First-principles data

Calculations on ZnGa4ON4 (Imm2, No. 44) (temperature: 300) with r²SCAN yield a lattice contribution to the thermal conductivity at room temperature, maximized over direction (Boltzmann equation, r2SCAN functional) of 46.60 W/mK, an isotopically pure average lattice thermal conductivity at room temperature (r2SCAN, BTE) of 39.71 W/mK, a 4-phonon to total scattering rate ratio for heat-carrying modes (phonon BTE, r2SCAN, 300 K) of 9.1 %, a κ-weighted median phonon MFP (r2SCAN, BTE, 300 K) of 95.7 nm, a r2SCAN phonon thermal conductivity in the a direction at room temperature from Boltzmann transport theory of 46.60 W/mK and a lattice thermal conductivity along the b axis at room temperature (BTE, r2SCAN) of 43.45 W/mK.
With r²SCAN, we obtain for ReOs2GaGe4 (Pnn2) (temperature: 300) a lattice contribution to the thermal conductivity at room temperature, maximized over direction (Boltzmann equation, r2SCAN functional) of 2.45 W/mK, an isotopically pure average lattice thermal conductivity at room temperature (r2SCAN, BTE) of 2.12 W/mK, a 4-phonon to total scattering rate ratio for heat-carrying modes (phonon BTE, r2SCAN, 300 K) of 6.8 %, a κ-weighted median phonon MFP (r2SCAN, BTE, 300 K) of 25.5 nm, a r2SCAN phonon thermal conductivity in the a direction at room temperature from Boltzmann transport theory of 2.21 W/mK and a lattice thermal conductivity along the b axis at room temperature (BTE, r2SCAN) of 2.45 W/mK.
Calculations on Ca2BeN2 (I4/mmm, No. 139) (temperature: 300) with r²SCAN yield a lattice contribution to the thermal conductivity at room temperature, maximized over direction (Boltzmann equation, r2SCAN functional) of 15.53 W/mK, an isotopically pure average lattice thermal conductivity at room temperature (r2SCAN, BTE) of 14.97 W/mK, a 4-phonon to total scattering rate ratio for heat-carrying modes (phonon BTE, r2SCAN, 300 K) of 8.0 %, a κ-weighted median phonon MFP (r2SCAN, BTE, 300 K) of 26.0 nm, a r2SCAN phonon thermal conductivity in the a direction at room temperature from Boltzmann transport theory of 15.53 W/mK and a lattice thermal conductivity along the b axis at room temperature (BTE, r2SCAN) of 15.53 W/mK.
With r²SCAN, we obtain for Ag2PdO3 (Cm, No. 8) (temperature: 300) a lattice contribution to the thermal conductivity at room temperature, maximized over direction (Boltzmann equation, r2SCAN functional) of 3.89 W/mK, an isotopically pure average lattice thermal conductivity at room temperature (r2SCAN, BTE) of 3.17 W/mK, a 4-phonon to total scattering rate ratio for heat-carrying modes (phonon BTE, r2SCAN, 300 K) of 14.8 %, a κ-weighted median phonon MFP (r2SCAN, BTE, 300 K) of 8.5 nm, a r2SCAN phonon thermal conductivity in the a direction at room temperature from Boltzmann transport theory of 2.87 W/mK and a lattice thermal conductivity along the b axis at room temperature (BTE, r2SCAN) of 2.60 W/mK.
Calculations on MnIrSi3 (Pbcn, No. 60) (temperature: 300) with r²SCAN yield a lattice contribution to the thermal conductivity at room temperature, maximized over direction (Boltzmann equation, r2SCAN functional) of 5.43 W/mK, an isotopically pure average lattice thermal conductivity at room temperature (r2SCAN, BTE) of 4.36 W/mK, a 4-phonon to total scattering rate ratio for heat-carrying modes (phonon BTE, r2SCAN, 300 K) of 6.0 %, a κ-weighted median phonon MFP (r2SCAN, BTE, 300 K) of 46.7 nm, a r2SCAN phonon thermal conductivity in the a direction at room temperature from Boltzmann transport theory of 3.79 W/mK and a lattice thermal conductivity along the b axis at room temperature (BTE, r2SCAN) of 3.74 W/mK.
Calculations on Cu3NiPd2O6 (Pmna, No. 53) (temperature: 300) with r²SCAN (remark: without scattering by spins) yield a lattice contribution to the thermal conductivity at room temperature, maximized over direction (Boltzmann equation, r2SCAN functional) of 49.81 W/mK, an isotopically pure average lattice thermal conductivity at room temperature (r2SCAN, BTE) of 47.73 W/mK, a r2SCAN phonon thermal conductivity in the a direction at room temperature from Boltzmann transport theory of 49.65 W/mK, a lattice thermal conductivity along the b axis at room temperature (BTE, r2SCAN) of 36.37 W/mK and a lattice thermal conductivity κL in the c direction at room temperature from the phonon BTE with the r2SCAN functional of 49.81 W/mK.
Calculations on CsNa3Ga4Sb16 (Pm, No. 6) (temperature: 300) with r2SCAN+rVV10 yield a lattice contribution to the thermal conductivity at room temperature, maximized over direction (Boltzmann equation, r2SCAN functional) of 0.99 W/mK, an isotopically pure average lattice thermal conductivity at room temperature (r2SCAN, BTE) of 0.52 W/mK, a 4-phonon to total scattering rate ratio for heat-carrying modes (phonon BTE, r2SCAN, 300 K) of 26.6 %, a κ-weighted median phonon MFP (r2SCAN, BTE, 300 K) of 6.9 nm, a r2SCAN phonon thermal conductivity in the a direction at room temperature from Boltzmann transport theory of 0.28 W/mK and a lattice thermal conductivity along the b axis at room temperature (BTE, r2SCAN) of 0.99 W/mK.
Calculations on LiIn3GaP3TeS (P2, No. 3) with r2SCAN+rVV10 yield a lattice contribution to the thermal conductivity at room temperature, maximized over direction (Boltzmann equation, r2SCAN functional) of 11.89 W/mK.
Calculations on Li4VO4F (Cc) with r²SCAN yield a lattice contribution to the thermal conductivity at room temperature, maximized over direction (Boltzmann equation, r2SCAN functional) of 6.70 W/mK.
Calculations on Ru2ZnGa4Ge (P4_2/m, No. 84) (temperature: 300) with r²SCAN yield a lattice contribution to the thermal conductivity at room temperature, maximized over direction (Boltzmann equation, r2SCAN functional) of 4.63 W/mK, an isotopically pure average lattice thermal conductivity at room temperature (r2SCAN, BTE) of 4.48 W/mK, a 4-phonon to total scattering rate ratio for heat-carrying modes (phonon BTE, r2SCAN, 300 K) of 7.6 %, a κ-weighted median phonon MFP (r2SCAN, BTE, 300 K) of 63.0 nm, a r2SCAN phonon thermal conductivity in the a direction at room temperature from Boltzmann transport theory of 4.63 W/mK and a lattice thermal conductivity along the b axis at room temperature (BTE, r2SCAN) of 4.63 W/mK.
Calculations on CaPt3O6 (Cmmm, No. 65) (temperature: 300) with r²SCAN yield a lattice contribution to the thermal conductivity at room temperature, maximized over direction (Boltzmann equation, r2SCAN functional) of 50.41 W/mK, an isotopically pure average lattice thermal conductivity at room temperature (r2SCAN, BTE) of 43.31 W/mK, a 4-phonon to total scattering rate ratio for heat-carrying modes (phonon BTE, r2SCAN, 300 K) of 4.5 %, a κ-weighted median phonon MFP (r2SCAN, BTE, 300 K) of 165.3 nm, a r2SCAN phonon thermal conductivity in the a direction at room temperature from Boltzmann transport theory of 42.27 W/mK and a lattice thermal conductivity along the b axis at room temperature (BTE, r2SCAN) of 35.48 W/mK.
With r²SCAN, we obtain for CuAuGaAlTe4 (I-4, No. 82) (temperature: 300) a lattice contribution to the thermal conductivity at room temperature, maximized over direction (Boltzmann equation, r2SCAN functional) of 1.51 W/mK, an isotopically pure average lattice thermal conductivity at room temperature (r2SCAN, BTE) of 1.41 W/mK, a 4-phonon to total scattering rate ratio for heat-carrying modes (phonon BTE, r2SCAN, 300 K) of 26.5 %, a κ-weighted median phonon MFP (r2SCAN, BTE, 300 K) of 32.1 nm, a r2SCAN phonon thermal conductivity in the a direction at room temperature from Boltzmann transport theory of 1.51 W/mK and a lattice thermal conductivity along the b axis at room temperature (BTE, r2SCAN) of 1.51 W/mK.
Calculations on BeGeN2 (I-42d, No. 122) (temperature: 300) with r²SCAN yield a lattice contribution to the thermal conductivity at room temperature, maximized over direction (Boltzmann equation, r2SCAN functional) of 88.35 W/mK, an isotopically pure average lattice thermal conductivity at room temperature (r2SCAN, BTE) of 95.45 W/mK, a 4-phonon to total scattering rate ratio for heat-carrying modes (phonon BTE, r2SCAN, 300 K) of 1.2 %, a κ-weighted median phonon MFP (r2SCAN, BTE, 300 K) of 257.3 nm, a r2SCAN phonon thermal conductivity in the a direction at room temperature from Boltzmann transport theory of 74.29 W/mK and a lattice thermal conductivity along the b axis at room temperature (BTE, r2SCAN) of 74.29 W/mK.
Calculations on MgPtF6 (R-3, No. 148) with r²SCAN yield a lattice contribution to the thermal conductivity at room temperature, maximized over direction (Boltzmann equation, r2SCAN functional) of 12.67 W/mK.
With r2SCAN+rVV10, we obtain for Ba11Cd6Sb12 (C2/m, No. 12) (temperature: 300) a lattice contribution to the thermal conductivity at room temperature, maximized over direction (Boltzmann equation, r2SCAN functional) of 0.90 W/mK, an isotopically pure average lattice thermal conductivity at room temperature (r2SCAN, BTE) of 0.61 W/mK, a 4-phonon to total scattering rate ratio for heat-carrying modes (phonon BTE, r2SCAN, 300 K) of 14.9 %, a κ-weighted median phonon MFP (r2SCAN, BTE, 300 K) of 12.7 nm, a r2SCAN phonon thermal conductivity in the a direction at room temperature from Boltzmann transport theory of 0.48 W/mK and a lattice thermal conductivity along the b axis at room temperature (BTE, r2SCAN) of 0.90 W/mK.
Calculations on Zn2SnGeN4 (I-42m, No. 121) (temperature: 300) with r2SCAN+rVV10 yield a lattice contribution to the thermal conductivity at room temperature, maximized over direction (Boltzmann equation, r2SCAN functional) of 52.23 W/mK, an isotopically pure average lattice thermal conductivity at room temperature (r2SCAN, BTE) of 57.18 W/mK, a 4-phonon to total scattering rate ratio for heat-carrying modes (phonon BTE, r2SCAN, 300 K) of 3.9 %, a κ-weighted median phonon MFP (r2SCAN, BTE, 300 K) of 275.6 nm, a r2SCAN phonon thermal conductivity in the a direction at room temperature from Boltzmann transport theory of 52.23 W/mK and a lattice thermal conductivity along the b axis at room temperature (BTE, r2SCAN) of 52.23 W/mK.
Calculations on Cs2InGaTe4 (C2/c) (temperature: 300) with r2SCAN+rVV10 yield a lattice contribution to the thermal conductivity at room temperature, maximized over direction (Boltzmann equation, r2SCAN functional) of 0.32 W/mK, an isotopically pure average lattice thermal conductivity at room temperature (r2SCAN, BTE) of 0.27 W/mK, a 4-phonon to total scattering rate ratio for heat-carrying modes (phonon BTE, r2SCAN, 300 K) of 23.3 %, a κ-weighted median phonon MFP (r2SCAN, BTE, 300 K) of 10.7 nm, a r2SCAN phonon thermal conductivity in the a direction at room temperature from Boltzmann transport theory of 0.30 W/mK and a lattice thermal conductivity along the b axis at room temperature (BTE, r2SCAN) of 0.32 W/mK.
With r2SCAN+rVV10, we obtain for HgCd3Se4 (P-4m2, No. 115) a lattice contribution to the thermal conductivity at room temperature, maximized over direction (Boltzmann equation, r2SCAN functional) of 0.97 W/mK.
With r2SCAN+rVV10, we obtain for Au3TaTe4 (P-43m, No. 215) (temperature: 300) a lattice contribution to the thermal conductivity at room temperature, maximized over direction (Boltzmann equation, r2SCAN functional) of 1.82 W/mK, an isotopically pure average lattice thermal conductivity at room temperature (r2SCAN, BTE) of 1.82 W/mK, a 4-phonon to total scattering rate ratio for heat-carrying modes (phonon BTE, r2SCAN, 300 K) of 20.9 %, a κ-weighted median phonon MFP (r2SCAN, BTE, 300 K) of 89.8 nm, a r2SCAN phonon thermal conductivity in the a direction at room temperature from Boltzmann transport theory of 1.82 W/mK and a lattice thermal conductivity along the b axis at room temperature (BTE, r2SCAN) of 1.82 W/mK.
With r²SCAN, we obtain for stannite-type copper magnesium tin sulfide a lattice contribution to the thermal conductivity at room temperature, maximized over direction (Boltzmann equation, r2SCAN functional) of 6.01 W/mK.
Calculations on K3NaTa4O12 (Im-3m) (temperature: 300, grain: 20) with r²SCAN yield a lattice contribution to the thermal conductivity at room temperature, maximized over direction (Boltzmann equation, r2SCAN functional) of 6.53 W/mK, an isotopically pure average lattice thermal conductivity at room temperature (r2SCAN, BTE) of 6.58 W/mK, a 4-phonon to total scattering rate ratio for heat-carrying modes (phonon BTE, r2SCAN, 300 K) of 24.0 %, a κ-weighted median phonon MFP (r2SCAN, BTE, 300 K) of 3.8 nm, a r2SCAN phonon thermal conductivity in the a direction at room temperature from Boltzmann transport theory of 6.53 W/mK and a lattice thermal conductivity along the b axis at room temperature (BTE, r2SCAN) of 6.53 W/mK.
With r²SCAN, we obtain for NaZnGa3As2Se2 (P3m1, No. 156) (temperature: 300) a lattice contribution to the thermal conductivity at room temperature, maximized over direction (Boltzmann equation, r2SCAN functional) of 5.33 W/mK, an isotopically pure average lattice thermal conductivity at room temperature (r2SCAN, BTE) of 4.09 W/mK, a 4-phonon to total scattering rate ratio for heat-carrying modes (phonon BTE, r2SCAN, 300 K) of 10.9 %, a κ-weighted median phonon MFP (r2SCAN, BTE, 300 K) of 20.1 nm, a r2SCAN phonon thermal conductivity in the a direction at room temperature from Boltzmann transport theory of 5.33 W/mK and a lattice thermal conductivity along the b axis at room temperature (BTE, r2SCAN) of 5.33 W/mK.
Calculations on CuAgP4 (P2_1, No. 4) (temperature: 300) with r²SCAN yield a lattice contribution to the thermal conductivity at room temperature, maximized over direction (Boltzmann equation, r2SCAN functional) of 1.07 W/mK, an isotopically pure average lattice thermal conductivity at room temperature (r2SCAN, BTE) of 0.80 W/mK, a 4-phonon to total scattering rate ratio for heat-carrying modes (phonon BTE, r2SCAN, 300 K) of 25.0 %, a κ-weighted median phonon MFP (r2SCAN, BTE, 300 K) of 5.2 nm, a r2SCAN phonon thermal conductivity in the a direction at room temperature from Boltzmann transport theory of 0.61 W/mK and a lattice thermal conductivity along the b axis at room temperature (BTE, r2SCAN) of 0.81 W/mK.
With r²SCAN, we obtain for spinel magnesium orthogermanate (temperature: 300) a lattice contribution to the thermal conductivity at room temperature, maximized over direction (Boltzmann equation, r2SCAN functional) of 34.17 W/mK, an isotopically pure average lattice thermal conductivity at room temperature (r2SCAN, BTE) of 35.75 W/mK, a 4-phonon to total scattering rate ratio for heat-carrying modes (phonon BTE, r2SCAN, 300 K) of 2.0 %, a κ-weighted median phonon MFP (r2SCAN, BTE, 300 K) of 116.3 nm, a r2SCAN phonon thermal conductivity in the a direction at room temperature from Boltzmann transport theory of 34.17 W/mK and a lattice thermal conductivity along the b axis at room temperature (BTE, r2SCAN) of 34.17 W/mK.